According to HSE06+SOC, alpha-GeS has a undoped conductivity over relaxation time (a, 900 K) of 0.00059 ×10¹⁸ per Ω m s, a undoped conductivity over relaxation time (b, 900 K) of 0.00030 ×10¹⁸ per Ω m s and a undoped conductivity over relaxation time (c, 900 K) of 0.00039 ×10¹⁸ per Ω m s. At the HSE06+SOC level, K₂Se₂ (space group P6̄2m, #189) shows a undoped conductivity over relaxation time (900 K) of 0.0010 ×10¹⁸ per Ω m s. At the r2SCAN+SOC level, Se₄Te₃ (space group C2/m, #12) (remark: The undoped crystal's own electrons and holes change the coefficient by 10 μV/K or more up to 10²¹ per cm³ at 300 K, up to 10²¹ at 600 K and up to 10²¹ at 900 K, and the second set's often at heavier doping and lower temperature too. Those values, of which some even have their sign reversed, hang on the overlap, and on giving electrons and holes the same relaxation time. r2SCAN can close a real gap. HSE06 gives these bands no gap) shows a undoped conductivity over relaxation time (best conducting, 300 K) of 140 ×10¹⁸ per Ω m s, a undoped conductivity over relaxation time (best conducting, 600 K) of 130 ×10¹⁸ per Ω m s, a undoped conductivity over relaxation time (best conducting, 900 K) of 130 ×10¹⁸ per Ω m s, a undoped conductivity over relaxation time (second, 300 K) of 78 ×10¹⁸ per Ω m s, a undoped conductivity over relaxation time (second, 600 K) of 76 ×10¹⁸ per Ω m s and a undoped conductivity over relaxation time (second, 900 K) of 73 ×10¹⁸ per Ω m s. According to HSE06+SOC, GeIn₇IrO₈ (space group F4̄3m, #216) has a undoped conductivity over relaxation time (900 K) of 0.0063 ×10¹⁸ per Ω m s.